{"compound": "MnNi2", "space_group": "I41/amd", "method": "r2SCAN", "compression modulus [GPa]": 174}
{"compound": "C30H40S2", "space_group": "P-1", "method": "r²SCAN+rVV10", "ΔH_f [eV/atom]": -0.1}
{"compound": "MgRu2Ga2", "space_group": "P4/mbm", "method": "r2SCAN", "Ru 4d contribution to N(E_F) in states per eV per Ru atom": 0.30, "Ga 4s contribution to N(E_F) in states per eV per Ga atom": 0.005, "Ga 4p contribution to N(E_F) in states per eV per Ga atom": 0.094}
{"compound": "LiRhSn4", "space_group": "I4/mcm", "method": "r2SCAN", "ΔH_f [eV/atom]": -0.3}